r²SCAN predicts that vacancy-assisted Sb migration in hexagonal B₂Ta (P6/mmm, #191) (on Ta's site, paired with a vacancy of Ta) (remark: not checked against measurements; the ideal crystal is unstable in this method) has a solute-vacancy binding energy (positive if they attract) of 0.52 eV. RPBE on r2SCAN geometries predicts that Li migration by the vacancy mechanism in TiSi (Pnma) (on Si's site, paired with a vacancy of Si, axes b < c < a) (remark: not checked against measurements) has a solute-vacancy binding energy (positive if they attract) of -0.03 eV. r²SCAN gives La migration by the vacancy mechanism in Os (P63/mmc) (on Os's site, paired with a vacancy of Os) (remark: not checked against measurements; may not be converged with the cell's size) a solute-vacancy binding energy (positive if they attract) of 2.82 eV. PBEsol on r2SCAN geometries predicts that vacancy-assisted Hf migration in cubic AlRu (Pm-3m, #221) (starting from Hf on Ru's site and a vacancy of Ru, whose lowest pair has Hf moved to Al's site) (remark: not checked against measurements; the host rearranges differently round the pair and the lone vacancy) has a solute-vacancy binding energy (positive if they attract) of 0.50 eV.